{"compound": "C9H5ClCrO3", "space_group": "#19", "method": "r²SCAN+rVV10", "energy of formation [eV per atom]": -0.30}
{"compound": "BaMn(PO4)2", "space_group": "#147", "method": "r²SCAN+U", "energy of formation [eV per atom]": -2.63}
{"compound": "U2PtSb4", "space_group": "P-4m2", "method": "r²SCAN+rVV10", "energy of formation [eV per atom]": -0.65}
{"compound": "Nd4Os6O19", "space_group": "I23", "method": "r2SCAN", "energy of formation [eV per atom]": -2.03}
{"compound": "Y8C3Te2", "space_group": "#12", "method": "r2SCAN", "energy of formation [eV per atom]": -0.70}
{"compound": "Mg2AuZn6", "space_group": "#12", "method": "r2SCAN", "energy of formation [eV per atom]": -0.17}
{"compound": "Tl2PdCr2S6", "space_group": "#12", "method": "r2SCAN", "energy of formation [eV per atom]": -0.69}
{"compound": "La2Co3As4", "space_group": "#115", "method": "r2SCAN", "energy of formation [eV per atom]": -0.82}
{"compound": "Y2Fe4Co13", "space_group": "#160", "method": "r2SCAN", "energy of formation [eV per atom]": -0.09}
{"compound": "YPd2Al2", "space_group": "#139", "method": "r2SCAN", "energy of formation [eV per atom]": -0.87}
{"compound": "K2BiCu3F12", "space_group": "#166", "method": "r2SCAN", "energy of formation [eV per atom]": -2.25}
{"compound": "Rb2Li2P2S6", "space_group": "#12", "method": "r²SCAN+rVV10", "energy of formation [eV per atom]": -1.03}
{"compound": "C14H22I2N2O4PtS2", "space_group": "#2", "method": "r²SCAN+rVV10", "energy of formation [eV per atom]": -0.25}
{"compound": "La2Ru3Al", "space_group": "#194", "method": "r2SCAN", "energy of formation [eV per atom]": -0.31}
{"compound": "Tl2Ba2CaCu2O8", "space_group": "#139", "method": "r2SCAN", "energy of formation [eV per atom]": -1.68}
{"compound": "CsLaO2", "space_group": "#194", "method": "r2SCAN", "energy of formation [eV per atom]": -2.80}